First-principles data

Sr7Hf(BO3)6 (space group #148), point defect Nb_Hf by r2SCAN with HSE06 band edges => transition level above valence band (+1/0) 3.51 eV, transition level below conduction band (+1/0) 2.61 eV, transition level above valence band (0/-1) 4.42 eV, transition level below conduction band (0/-1) 1.71 eV, transition level above valence band (-1/-2) 5.24 eV, transition level below conduction band (-1/-2) 0.88 eV
inverse perovskite Sr3SnO, point defect Sn_i by HSE (remark: further charges may be stable) => transition level above valence band (-1/-2) 0.10 eV, transition level below conduction band (-1/-2) 0.06 eV
SrCaMgSbAs (space group Cmc21), As vacancy by DD-RSH-CAM => transition level above valence band (+2/+1) 0.24 eV, transition level below conduction band (+2/+1) 1.46 eV, transition level above valence band (+1/0) 1.36 eV, transition level below conduction band (+1/0) 0.34 eV
GaAl2P3 (space group #9), point defect Vac_Ga by HSE (remark: further charges may be stable) => transition level above valence band (-2/-3) 1.64 eV, transition level below conduction band (-2/-3) 0.65 eV
Sr3GeO5 (space group P4/ncc), Sb on Ge's site by r2SCAN with HSE06 band edges => transition level above valence band (+1/-1) 2.53 eV, transition level below conduction band (+1/-1) 2.09 eV
Ge2TeSe (space group #160), point defect Se_Te by DD-RSH-CAM (remark: further charges may be stable) => transition level above valence band (0/-2) 0.28 eV, transition level below conduction band (0/-2) 0.09 eV
zircon-type ZrSiO4, La_Zr–La_Zr by r²SCAN (remark: the host may rearrange around La_Zr–La_Zr(+1)) => transition level above valence band (+1/0) -0.13 eV
wurtzite gallium antimonide, point defect Sb_Ga by DD-RSH-CAM (remark: further charges may be stable) => transition level above valence band (+2/+1) 0.24 eV, transition level below conduction band (+2/+1) 0.52 eV, transition level above valence band (+1/0) 0.30 eV, transition level below conduction band (+1/0) 0.46 eV
SrBiS2F (space group P4/nmm), Bi vacancy by HSE (remark: By its imaginary polar vibration the perfect crystal would distort at 0 K, and these numbers are for the undistorted form) => transition level above valence band (+3/+1) 0.27 eV, transition level below conduction band (+3/+1) 0.95 eV, transition level above valence band (+1/-1) 0.73 eV, transition level below conduction band (+1/-1) 0.49 eV
Ta2O5 glass, point defect Ni_Ta, arithmetic mean over sites by HSE (remark: this method failed its lab check; a learned potential made the glass) => transition level above valence band (-2/-3) 2.04 eV, transition level below conduction band (-2/-3) 2.85 eV
InSiSe3 (space group C2/m), Br on Se's site, site 4i at 0.31 0 0.39 by HSE => transition level above valence band (+1/-1) 1.06 eV, transition level below conduction band (+1/-1) 0.20 eV
LaAlO3 glass, point defect Cu_i, arithmetic mean over sites by r²SCAN (remark: the same calculation in HSE06 failed its lab check; a learned potential made the glass) => transition level above valence band (+3/+2) 0.04 eV, transition level above valence band (+3/+1) 0.47 eV
calcium magnesium silicide (CaMgSi) (space group #62), point defect N_Si by HSE (remark: further charges may be stable) => transition level above valence band (+1/0) 0.10 eV, transition level below conduction band (+1/0) 0.20 eV
CuCdGaS3 (space group #8), point defect Li_Cd by HSE => transition level above valence band (0/-1) 0.07 eV, transition level below conduction band (0/-1) 1.35 eV
orthorhombic magnesium germanium nitride, point defect N_i by r2SCAN with HSE06 band edges => transition level above valence band (+3/+2) 0.12 eV
GeAsSe (space group #12), point defect N_Se by HSE => transition level above valence band (0/-1) 0.39 eV, transition level below conduction band (0/-1) 0.70 eV